{"compound": "orthorhombic Ti2VC3", "space_group": "Immm", "method": "HISS", "volume [Å³/atom]": 9}
{"compound": "La2O2Te", "space_group": "P-3m1", "method": "DFT (r2SCAN)", "mean electron effective mass [m_e]": 0.71}
{"compound": "monoclinic ZrSn3Se8", "space_group": "P2/m", "method": "DFT (r2SCAN)", "remark": "doubtful: it includes the strain energy of another functional's geometry", "formation energy [eV/atom]": -0.7}
{"compound": "Zn5Pb", "space_group": "R32", "method": "SevenNet-0 (machine-learned potential)", "formation energy [eV/atom]": 0.1}
{"compound": "Ta2NbPt3Al6", "space_group": "Cmmm", "method": "hybrid DFT (HSE06)", "formation energy [eV/atom]": -0.7}
{"compound": "orthorhombic AgNCO", "space_group": "Cmcm", "system": "(100) plane strained biaxially by -2%", "method": "HSE06+D3", "remark": "doubtful: it relaxed to a cell whose proportions differ from the given one's by over 8%", "volume [Å³/atom]": 16}
{"compound": "tetragonal BaLi2Se2", "space_group": "I4/mmm", "method": "B3LYP", "calculated smallest direct gap [eV]": 3.058}
{"compound": "monoclinic NbV3Pd8", "space_group": "C2/m", "method": "PET-MAD-S 1.6 (machine-learned potential)", "remark": "without LO-TO splitting", "highest zone-center phonon frequency [cm-1]": 232}
{"compound": "orthorhombic B4PAsSb2", "space_group": "Pmm2", "method": "DFT (r2SCAN)", "lowest optical phonon at the zone centre (negative if imaginary) [cm⁻¹]": 113.5, "mean lattice thermal conductivity at 300 K [W/(m K)]": 147.8, "mean lattice thermal conductivity at 300 K with a single isotope of each element [W/(m K)]": 181.4}
{"compound": "cubic Cs2SrOsO6", "space_group": "Fm-3m", "method": "DFT (r2SCAN)", "mean electron effective mass [m_e]": 0.87}
{"compound": "Ag4Al", "space_group": "Immm", "method": "SevenNet-l3i5 (machine-learned potential)", "lowest optical phonon at the zone centre (negative if imaginary) [cm⁻¹]": 46.09}
{"compound": "orthorhombic PbGeSiN4", "space_group": "Imma", "method": "PET-OMat-S (machine-learned potential)", "bulk modulus [GPa]": 186}